formula, system, theory, remark, "infrared intensity (per cell, field normal to the surface) [km/mol]"
α-cristobalite SiO₂(101) surface with 4.9 single silanol groups per nm², "band of the O-C stretch of CH2 bonded to C and O (mixed with the C-C stretch of CH3 bonded to C; one mode per cell) at the reacting site after the step O-H* + SiMe3(OEt) → O-SiMe2(OEt)* + CH4, 1.6 nm² cell", GGA-PBEsol, not checked against measurements; the product may have lower forms, 68